The reaction Ru(EtCp)(dmpd) → C14H19Ru* + H* (by C-H scission; Ru(EtCp)(dmpd) = (2,4-dimethylpentadienyl)(ethylcyclopentadienyl)ruthenium) at a full inhibitor layer of aniline (bound by aniline → C6H6N* + ½ H2; 1.9 per nm²), less one molecule per cell, on clean Ru(0001) (A = 1.57 nm², P = 10 Pa) was studied in transition-state theory on r²SCAN+rVV10 (remark: not checked against measurements; with estimated vibrations), where its Arrhenius activation energy for reaction from the adsorbed state (250 °C) equals 0.18 eV, its base-10 logarithm of the Arrhenius A factor for reaction from the adsorbed precursor state in s⁻¹ at 250 °C equals 13.1, its log10(k/s⁻¹) from the adsorbed state at 250 °C equals 11.4, its log10 k$_r$ (reverse reaction, k$_r$ in s⁻¹) at 250 °C equals 5.2 and its log10 of the fraction of impinging molecules that react at 250 °C equals 0.0.
Within transition-state theory on rev-vdW-DF2//r²SCAN+rVV10, the reaction O-H* + HfCp(OMe)3 → O-Hf(C5H5)(OMe)2* + MeOH (HfCp(OMe)3 = (cyclopentadienyl)trimethoxohafnium) on β-Si$_3$N$_4$(0001) surface terminated with 6.0 OH nm⁻² and 6.0 NH nm⁻² (A = 1.50 nm², P = 10 Pa) (remark: this method missed its lab check on sticking probabilities; the slab has a lower form) is found to have an Arrhenius activation energy for reaction from the adsorbed state (250 °C) of 0.25 eV, a log10(k/s⁻¹) from the adsorbed state at 250 °C of 10.6, a log10 k$_r$ (reverse reaction, k$_r$ in s⁻¹) at 250 °C of 7.7 and a log10 of the fraction of impinging molecules that react at 250 °C of -2.0.
The reaction O-H* + Hf(NEtMe)4 → O-Hf(NEtMe)3* + HNEtMe (Hf(NEtMe)4 = tetrakis(ethylmethylamido)hafnium) at a full inhibitor layer of butanethiol (bound by BuSH + OH* → C4H9S* + H2O; 3.3 per nm²), less one molecule per cell, on OH-terminated amorphous HfO$_2$ (6.7 OH nm⁻²) (A = 1.19 nm², P = 10 Pa) was studied in transition-state theory on r²SCAN+rVV10 (remark: not checked against measurements; one patch of a glass that a learned potential made; with estimated vibrations), where its Arrhenius activation energy for reaction from the adsorbed state (250 °C) equals 0.08 eV, its base-10 logarithm of the Arrhenius A factor for reaction from the adsorbed precursor state in s⁻¹ at 250 °C equals 11.0, its log10(k/s⁻¹) from the adsorbed state at 250 °C equals 10.2, its log10 k$_r$ (reverse reaction, k$_r$ in s⁻¹) at 250 °C equals 6.5, its Arrhenius-form activation energy for release of the gaseous product from the surface at 250 °C equals 0.23 eV and its log10 of the pre-exponential factor for product desorption in s⁻¹ at 250 °C equals 14.9.
The reaction ZrCp(NMe2)3 → C11H22N3Zr* + H* (by C-H scission; ZrCp(NMe2)3 = (cyclopentadienyl)tris(dimethylamido)zirconium) on clean W(110) (A = 1.13 nm², P = 10 Pa) was studied in transition-state theory on optB88-vdW//r²SCAN+rVV10 (remark: r2SCAN+rVV10 missed its lab check on sticking probabilities; crowded by its periodic images; the adsorbed molecule has a nearly broken bond), where its Arrhenius activation energy for reaction from the adsorbed state (250 °C) equals 0.57 eV and its log10(k/s⁻¹) from the adsorbed state at 250 °C equals 5.4.
The reaction O-H* + Ru(cymene)(chd) → O-Ru(cymene)(chd·H)* (Ru(cymene)(chd) = (1,3-cyclohexadiene)(p-cymene)ruthenium) at a full inhibitor layer of acetic acid (bound by AcOH + OH* → C2H3O2* + H2O; 3.4 per nm²), less one molecule per cell, on OH-terminated amorphous SiO$_2$ (4.1 OH nm⁻²) (A = 1.45 nm², P = 10 Pa) was studied in transition-state theory on optB88-vdW//r²SCAN+rVV10 (remark: not checked against measurements; an unconfirmed saddle; one patch of a glass that a learned potential made; the slab has a lower form; with estimated vibrations), where its Arrhenius activation energy for reaction from the adsorbed state (250 °C) equals 0.53 eV, its log10(k/s⁻¹) from the adsorbed state at 250 °C equals 7.4 and its base-10 logarithm of the per-site forward rate in s⁻¹ at 250 °C, assuming no reverse reaction equals 2.1.
Within transition-state theory on HSE06-D3(BJ)//r²SCAN+rVV10, the reaction O-H* + Ru(tmm)(CO)3 → O-Ru(CO)3(tmm·H)* (Ru(tmm)(CO)3 = tricarbonyl(trimethylenemethane)ruthenium) at a full inhibitor layer of butanethiol (bound by BuSH + OH* → C4H9S* + H2O; 3.1 per nm²), less one molecule per cell, on OH-terminated amorphous Ta$_2$O$_5$ (4.7 OH nm⁻²) (A = 1.27 nm², P = 10 Pa) (remark: not checked against measurements; an unconfirmed saddle; one patch of a glass that a learned potential made; the slab has a lower form; with estimated vibrations) is found to have an Arrhenius activation energy for reaction from the adsorbed state (250 °C) of 0.85 eV, a log10(k/s⁻¹) from the adsorbed state at 250 °C of 4.2, a log10 k$_r$ (reverse reaction, k$_r$ in s⁻¹) at 250 °C of 6.0 and a base-10 logarithm of the per-site forward rate in s⁻¹ at 250 °C, assuming no reverse reaction of 0.3.
The reaction [C2H5O]* + MoO2Cl2 → Cl* + [C2H5O]MoO2Cl at a full inhibitor layer of ethanol (bound by EtOH → C2H5O* + ½ H2; 6.7 per nm²) on TiN(100) (clean surface) (A = 1.78 nm², P = 10 Pa) was studied in transition-state theory on r²SCAN+rVV10 (remark: not checked against measurements; its electronic state is in doubt; the adsorbed precursor is ionized, so this holds only at about one per cell; with estimated vibrations), where its Arrhenius activation energy for reaction from the adsorbed state (400 °C) equals 1.35 eV, its base-10 logarithm of the Arrhenius A factor for reaction from the adsorbed precursor state in s⁻¹ at 400 °C equals 10.5 and its log10(k/s⁻¹) from the adsorbed state at 400 °C equals 0.5.
The reaction Ru(tmm)(CO)3 → Ru(tmm)(CO)2* + CO* (Ru(tmm)(CO)3 = tricarbonyl(trimethylenemethane)ruthenium) at a full inhibitor layer of trimethoxy(propyl)silane (bound by Si(nPr)(OMe)3 → SiC5H13O2* + CH2O* + ½ H2; 2.0 per nm²), less one molecule per cell, on clean Mo(110) (A = 1.54 nm², P = 10 Pa) was studied in transition-state theory on rev-vdW-DF2//r²SCAN+rVV10 (remark: not checked against measurements; the inhibitors move aside, over an unknown barrier; with estimated vibrations), where its Arrhenius activation energy for reaction from the adsorbed state (250 °C) equals 0.68 eV, its log10(k/s⁻¹) from the adsorbed state at 250 °C equals 6.6, its log10 k$_r$ (reverse reaction, k$_r$ in s⁻¹) at 250 °C equals 12.7 and its base-10 logarithm of the per-site forward rate in s⁻¹ at 250 °C, assuming no reverse reaction equals 4.2.
Within transition-state theory on rev-vdW-DF2//r²SCAN+rVV10, the reaction [C6H6N]* + Ru(EtCp)2 → EtCp* + [C6H6N]Ru(EtCp) (Ru(EtCp)2 = bis(ethylcyclopentadienyl)ruthenium) at a full inhibitor layer of aniline (bound by aniline + OH* → C6H6N* + H2O; 4.5 per nm²) on amorphous Al2O3 with 7.2 OH per nm² (1.11 nm² cell, gas at 10 Pa) (remark: not checked against measurements; a surface atom is drawn up, over an unknown barrier; an inhibitor lifts off the surface, over an unknown barrier; from a constrained structure, not a true saddle; one patch of a glass that a learned potential made; the slab has a lower form; with estimated vibrations) is found to have an Arrhenius activation energy for reaction from the adsorbed state (250 °C) of 5.69 eV, a log10(k/s⁻¹) from the adsorbed state at 250 °C of -42.9 and a log10 of the fraction of impinging molecules that react at 250 °C of -56.5.
Within transition-state theory on optB88-vdW//r²SCAN+rVV10, the reaction RuO4 → RuO3* + O* at a full inhibitor layer of butanethiol (bound by BuSH → C4H9S* + ½ H2; 6.1 per nm²) on clean Cu(111) (A = 1.48 nm², P = 10 Pa) (remark: not checked against measurements; from a constrained structure, not a true saddle; includes a rearrangement of the surface; the adsorbed precursor is ionized, so this holds only at about one per cell; the inhibitors move aside, over an unknown barrier; the top may be a constrained point on the way into the layer; with estimated vibrations) is found to have an Arrhenius activation energy for reaction from the adsorbed state (250 °C) of 1.46 eV and a log10(k/s⁻¹) from the adsorbed state at 250 °C of -1.5.
The reaction O-H* + Hf(NMe2)4 → O-Hf(NMe2)3* + HNMe2 (Hf(NMe2)4 = tetrakis(dimethylamido)hafnium) at a full inhibitor layer of acetylacetone (enol) (bound by Hacac + OH* → C5H7O2* + H2O; 2.0 per nm²), less one molecule per cell, on OH-terminated amorphous TiO$_2$ (4.1 OH nm⁻²) (A = 1.46 nm², P = 10 Pa) was studied in transition-state theory on optB88-vdW//r²SCAN+rVV10 (remark: not checked against measurements; one patch of a glass that a learned potential made; with estimated vibrations), where its Arrhenius activation energy for reaction from the adsorbed state (250 °C) equals 0.55 eV, its log10(k/s⁻¹) from the adsorbed state at 250 °C equals 7.8, its log10 k$_r$ (reverse reaction, k$_r$ in s⁻¹) at 250 °C equals 2.2 and its log10 of the fraction of impinging molecules that react at 250 °C equals 0.0.